Calculated properties

Compound  Symmetry  Case  Method  Result
(1 0 0) CdO₃Zn₂ surface  I-4m2  8.3-Å-thick slab  r2SCAN+D4  CBM depth below vacuum 4.8 eV
(0001) rhombohedral neodymium oxyfluoride surface  R-3m  13.0-Å-thick slab  HSE06  valence band maximum below the vacuum level 6.6 eV